Computed values

ωB97M-V/SMD//B3LYP-D4 with 12 explicit outer waters predicts that [Fe(NH2OH)(H2O)5]²⁺ in aqueous solution (octahedral, quintet, ligand bound by 1 O on N, protonated at amine N; ligand, in any protonation state: hydroxylamine) has a net IAO charge on the outer-sphere waters of 0.51 e.
transition-state theory on optB88-vdW//r²SCAN+rVV10 gives bis(ethylcyclopentadienyl)ruthenium adsorbed on a full inhibitor layer of butanoic acid (bound by nPrCOOH → C4H7O2* + ½ H2; 6.3 per nm²) on bare Ru(0001) (1.57 nm² cell, gas at 10 Pa) (remark: not checked against measurements; with estimated vibrations) a log10 of the equilibrium fractional coverage of the molecular (non-dissociated) precursor state at 250 °C, ignoring its reactions of -8.1.
r²SCAN on HSE06 geometries predicts that interstitial Zr in diamond cubic Si [Fd-3m] (charge 0, spin 1, about C3v symmetry, nucleus: Zr with 10 Si at 2.48 to 2.83 Å, part of the defect and with the most spin) (remark: hardly checked against measurements for such a metal; the ground state is unsure; not fully relaxed; the orbital term is left out, and may be large; the isotropic part lacks core polarization; in a test radical the isotropic part was over 25% off the all-electron value) has a ⁹¹Zr dipolar hyperfine term T (A∥ = a_iso + 2T) of 2.24 MHz.
r²SCAN+rVV10 gives Sn(NMe2)4 adsorbed on amorphous InGaZnO4 with 6.9 OH per nm² (coverage 0.86 per nm², intact) (remark: one small patch, and a learned potential made the glass; the surface is metastable, as it has a lower form; at best metastable, as a reacted form is lower in r2SCAN+rVV10) a slab deformation energy of 1.67 eV, a deformation energy of the adsorbate of 1.24 eV, a ΔE_int of the deformed adsorbate and slab of -5.41 eV and a non-local dispersion part of the adsorption energy of -1.08 eV.